DFT results

Cl2 Cu2 I2 Zn1 in Cmm2, No. 35 / PET-OMat-S+D3(BJ) (machine-learned potential) / formation energy -0.69 eV/atom
Pb1 Se4 Sr3 in Pmmm, No. 47 / PBEsol / formation energy -1.69 eV/atom
Hf5 W1 in P4/mmm, No. 123 / PBEsol / formation energy 0.11 eV/atom
Mn4Al4Si3Ge in I4mm / PBEsol / formation energy -0.32 eV/atom
B1 Ir3 Na1 in P6/mmm, No. 191 / mBEEF / formation energy 0.06 eV/atom
Al1 Cu2 Ni1 in I4/mmm, No. 139 / SCAN+rVV10 / formation energy -0.32 eV/atom
As1 S1 Sc2 in R-3m, No. 166 / LAK / formation energy -1.74 eV/atom
Bi3 Br2 Ca6 I1 in C2/m, No. 12 / PBEsol / formation energy -1.30 eV/atom
WV4C5 in P-6m2 / optB86b-vdW / formation energy -0.19 eV/atom
Be1 Pb1 S2 in Pmc2_1, No. 26 / PET-MAD-S 1.6 (machine-learned potential) / formation energy -0.84 eV/atom
P2 S1 Se2 in R-3m, No. 166 / LDA / formation energy -0.12 eV/atom
Mg2 Na1 P2 Rb1 in P4mm, No. 99 / PET-MAD-S 1.6+D3(BJ) (machine-learned potential) / formation energy -0.76 eV/atom